Calculated properties

1. tetragonal Ba1 O6 Sn1 Ti2 [No. 123]: r²SCAN (remark: doubtful: it includes the strain energy of another functional's geometry) formation energy per atom -2.90 eV per atom